Formula; Symmetry; Theory; Remark; Result
Ga5 La3 Nb1 O14; C2; DFT-HSE06; -; "ion-clamped dielectric constant 3.82; optical index n 1.95; birefringence δ 0.064; reflectance R (hν < Eg) 0.104; high-frequency polarizability α∞ 35.3 Å³ per formula unit"
Ag1 Bi1 S1 Se1; P63mc; r2SCAN and r2SCAN+rVV10; has imaginary modes; "ion-clamped dielectric constant 12.7; ε_ionic 40.5; optical index n 3.57; birefringence δ 0.753; reflectance R (hν < Eg) 0.316; high-frequency polarizability α∞ 19.6 Å³ per formula unit"